Formula; Symmetry; System; Method; Calculated minimum direct band gap [eV]; expt.
HfO2; Fm-3m, No. 225; at the lattice parameters of AmO2; hybrid DFT (HSE06); 4.850; unstrained HfO2 (phase not stated): smallest direct gap = 5.9 eV